When the P_C defect in 4H-carborundum (space group P63mc, hexagonal) (4H polytype, charge +1, on the C site with 4 Si at 1.89 Å, atom: P with 4 Si at 2.14 to 2.15 Å, part of the defect) is calculated with r²SCAN ΔSCF (remark: such values missed their lab check, which had only other elements), the core-level P 2p binding-energy shift (relative to P on Si's site at charge +1) is -3.04 eV, the initial-state part of the P 2p shift (relative to P on Si's site at charge +1) is -2.96 eV and the final-state (screening) part of the P 2p shift (relative to P on Si's site at charge +1) is -0.08 eV.

We ran HSE06 ΔSCF on r²SCAN geometries on the In_i defect in InP (indium monophosphide) (charge +1, atom: P with 5 In at 2.57 to 2.70 Å, 2.7 Å from the defect) (remark: such values missed their lab check, which had only other elements; one k-point can split like atoms by about 0.3 eV) and found that its core-level P 2p binding-energy shift (relative to the perfect crystal) is 0.28 eV.